First-principles data

Q: What does r²SCAN give for the (310) face of Pb2Pd3As (Cmc2_1, orthorhombic)?
A: The surface energy is 0.8 J/m².

Task: estimate the r2SCAN+rVV10 result for the (111) face of BiLi2Na (Fm-3m, cubic).
Answer: surface energy 0.5 J/m²

Task: estimate the r²SCAN result for the (010) face of Cu4Al4S7O32Se (Cm, monoclinic) (remark: perhaps lowered by a distortion).
Answer: surface energy 0.6 J/m²

Q: What does r²SCAN give for the (111) face of V2As4O15 (P2_1, monoclinic)?
A: The surface energy is 0.5 J/m².

Q: What does r2SCAN+rVV10 give for the (114) face of In4As3S (I-42m, tetragonal)?
A: The surface energy is 0.5 J/m².

Q: What does r2SCAN+D4 give for the (10-12) face of Tm3N2 (P-3m1, trigonal)?
A: The surface energy is 1.3 J/m².

Task: estimate the r²SCAN result for the (010) face of B4PF9 (Pnma, orthorhombic).
Answer: surface energy 0.0 J/m²

Q: What does r²SCAN give for the (310) face of Co3Fe5 (Im-3m, cubic)?
A: The surface energy is 2.9 J/m².